Crystal & System & Theory & Remark & Result \\
\hline
reaction RuCp2* + O* → Ru(Cp)* + cyclo[CH(O)CHCHCHCH]* on Ru(10-11) & - & r²SCAN+rVV10//rev-vdW-DF2 & this method puts whole depositions too far uphill & reaction energy (each species adsorbed separately) -1.87 eV \\
amorphous HfO2 with 6.7 OH per nm² & reaction O-H* + HfCp(NMe2)3 → O-Hf(C5H5)(NMe2)2* + HNMe2 (HfCp(NMe2)3 = (cyclopentadienyl)tris(dimethylamido)hafnium) at a full inhibitor layer of ethanethiol (bound by EtSH + OH* → C2H5S* + H2O; 3.3 per nm²), 1.19 nm² cell & rev-vdW-DF2//r²SCAN+rVV10 & not checked against measurements; a surface atom is drawn up, over an unknown barrier; one patch of a glass that a learned potential made & reaction energy (from the separated reactants to the adsorbed products) -0.96 eV; reaction energy (from the separated reactants to the separated products) -0.86 eV \\
RhF$_6$* → RhF$_5$* + F* on Rh(111) & - & r²SCAN+rVV10//rev-vdW-DF2 & this method puts whole depositions too far uphill; the energy of spin polarization is rev-vdW-DF2's; the slab's lower magnetic state isn't used & reaction energy (each species adsorbed separately) -1.62 eV \\
MoO(C$_2$H$_5$)Cl$_3$* + H* → MoOCl$_3$* + C$_2$H$_6$* on Mo(110) & - & RPBE//rev-vdW-DF2 & this method puts whole depositions too far uphill & reaction energy (each species adsorbed separately) -0.57 eV \\
reaction Sc(CH3NC(CH3)NCH2)Cp2* → ScCp2* + CH3NC(CH3)NCH2* on Al/Sc-terminated Al3Sc(111) & - & rev-vdW-DF2 & this method puts whole depositions too far uphill & reaction energy (each species adsorbed separately) -0.46 eV \\
elementary step AlH(CH$_3$)$_2$Cl* + * → AlH(CH$_3$)$_2$* + Cl* on RuAl(100) with Al termination & - & RPBE//rev-vdW-DF2 & this method puts whole depositions too far uphill & reaction energy (each species adsorbed separately) -0.19 eV \\
In$_2$O$_3$ with an amorphous structure & reaction In-O + HF → In-F + H-O of one molecule with one In-O bond, for one 2.3 Å bond chosen as representative, with 7 O around the In under attack and 4 In around the leaving O, at 99°, 107° and 121° to the bond & rev-vdW-DF2 on r²SCAN+rVV10 geometries & the same calculation in r2SCAN+rVV10 missed its lab check on reaction energies; a learned potential made the glass; other bonds change too; the search is unsure in glasses with a metal; the molecule falls apart with no barrier & reaction energy (from the free gas and the empty glass, negative if favourable) 0.28 eV \\
splitting of chemisorbed CCCC(CF$_2$)O into adsorbed CCCC(CF)O and a fluorine adatom on Al-terminated θ-CuAl$_2$(001) & - & r²SCAN+rVV10//rev-vdW-DF2 & not checked against measurements; the surface itself rearranges & reaction energy (each species adsorbed separately) -1.83 eV \\
HCHO* → CH$_2$* + O* on Ni(111) & - & optB88-vdW//rev-vdW-DF2 & not checked against measurements & reaction energy (each species adsorbed separately) -0.46 eV \\
amorphous SiO$_2$ with 4.1×10¹⁴ OH/cm² & reaction O-H* + Ru(EtCp)(dmpd) → O-Ru(dmpd)* + EtCpH (Ru(EtCp)(dmpd) = (2,4-dimethylpentadienyl)(ethylcyclopentadienyl)ruthenium), 1.45 nm² periodic slab model & HSE06-D3(BJ)//r²SCAN+rVV10 & not checked against measurements; one patch of a glass that a learned potential made; the slab has a lower form & reaction energy (from the separated reactants to the adsorbed products) -0.18 eV; reaction energy (from the separated reactants to the separated products) 1.25 eV; desorption energy of the gaseous product 1.42 eV \\
surface reaction NH$_2$_ads + O_ads → NH_ads + OH_ads on Si-terminated Mo$_3$Si(110) & - & rev-vdW-DF2 & not checked against measurements & reaction energy (each species adsorbed separately) 0.36 eV \\
reaction Ti(N(CH3)2)2N* + H* → Ti(N(CH3)2)N* + HN(CH3)2* on N/Ti-terminated TiN(100) & - & r²SCAN+rVV10//rev-vdW-DF2 & this method puts whole depositions too far uphill & reaction energy (each species adsorbed separately) 1.12 eV \\
Al(CH$_3$)ClF(ads) → Al(CH$_3$)F(ads) + Cl(ads) on Al-terminated γ-TiAl(110) & - & rev-vdW-DF2 & this method puts whole depositions too far uphill & reaction energy (each species adsorbed separately) 0.22 eV \\
elementary step SiH$_3$F* + * → SiH$_3$* + F* on Mo$_5$Si$_3$(110) with Si termination & - & RPBE//rev-vdW-DF2 & not checked against measurements & reaction energy (each species adsorbed separately) -0.14 eV \\
F-terminated Si$_{0.5}$Ge$_{0.5}$(100)-(2×1) surface with one F per dimer atom & etch step F(g) → F (on the site's own Ge), with the surface's Ge-F parted (the first reaction of F• near the Ge-Si back bond of (*Si)GeF3; once the site has reacted with 2 F2), Ge site with initial d(Ge–F) = 1.70, 1.74, 1.75 Å and d(Ge–Si) = 2.38 Å, 1.22 nm² supercell & r²SCAN+rVV10 & not checked against measurements; its electronic state is in doubt; one random arrangement of the alloy & reaction energy (from the separated reactants to the product) -3.66 eV \\
a-Si$_3$N$_4$ with an areal density of 4.3 per nm² for NH$_2$ and 4.3 per nm² for NH & reaction C4H7O2* + H* → nPrCOOH at a full inhibitor layer of butanoic acid (bound by nPrCOOH + NH2* → C4H7O2* + NH3; 4.3 per nm²), 1.16 nm² periodic slab model & optB88-vdW//r²SCAN+rVV10 & r2SCAN+rVV10 missed its lab check on layers' densities and losses; its edge-sharing tetrahedra may be unusually reactive; one patch of a glass that a learned potential made; the slab has a lower form & reaction energy (to the adsorbed products) 2.49 eV; reaction energy (to the separated products) 4.38 eV; desorption energy of the gaseous product 1.89 eV \\
CH$_2$CHCCH* → CHCHCCH* + H* on Cu(111) & - & RPBE//rev-vdW-DF2 & not checked against measurements & reaction energy (each species adsorbed separately) 0.86 eV \\
bare AlN(10-10) & reaction Be (adatom) + Al (top layer) → Be (top layer) + Al (adatom) (an adatom's exchange into the top layer), 1.23 nm² simulation cell & r²SCAN+rVV10 & not checked against measurements & reaction energy -0.52 eV \\
step in which adsorbed Al(CH$_3$)$_2$ and adsorbed TaCl$_5$ react to give adsorbed Al(CH$_3$)$_2$Cl and adsorbed TaCl$_4$ on Al-terminated Al$_3$Ta(110) & - & rev-vdW-DF2 & this method puts whole depositions too far uphill; the program warned about an electronic state & reaction energy (each species adsorbed separately) -1.38 eV \\
MoO$_2$Br* → MoO$_2$* + Br* on the Si-terminated tetragonal MoSi$_2$(112) surface & - & RPBE//rev-vdW-DF2 & this method puts whole depositions too far uphill; the surface itself rearranges & reaction energy (each species adsorbed separately) -0.35 eV \\
otherwise clean GaN(10-10), with one Al atom in the nearest like top site that isn't bonded to the site & reaction CH3* + H* → CH4(g) (recombinative desorption) at two bonded surface atoms (Ga-CH3 and N-H), 1.32 nm² simulation cell & r²SCAN+rVV10 & not checked against measurements & reaction energy (to the separated products) 1.66 eV; reaction energy (to the adsorbed products, before desorption) 1.40 eV; desorption energy of the gaseous product 0.26 eV \\
step WF$_2$* + H* → WF* + HF* on the Si-terminated (112) facet of the tetragonal phase of WSi$_2$ & - & RPBE//rev-vdW-DF2 & this method puts whole depositions too far uphill & reaction energy (each species adsorbed separately) 0.64 eV \\
the reaction AlH(N(CH3)2)* → Al(N(CH3)2)* + H* on Al-terminated Al3Ti(110) & - & RPBE//rev-vdW-DF2 & this method puts whole depositions too far uphill & reaction energy (each species adsorbed separately) 0.57 eV \\
amorphous Al2O3 with 7.2 OH per nm² & reaction [C4H9O3P]H* + Hf(NMe2)4 → [C4H9O3P]Hf(NMe2)3* + HNMe2 (Hf(NMe2)4 = tetrakis(dimethylamido)hafnium) at a full inhibitor layer of butylphosphonic acid (bound by BuPO3H2 + OH* → PC4H10O3* + H2O; 5.4 per nm²), less one molecule per cell,, 1.11 nm² cell & rev-vdW-DF2//r²SCAN+rVV10 & not checked against measurements; one patch of a glass that a learned potential made; the reference layer relaxed to a lower form; the slab has a lower form & reaction energy (from the separated reactants to the adsorbed products) -1.93 eV; reaction energy (from the separated reactants to the separated products) -1.71 eV \\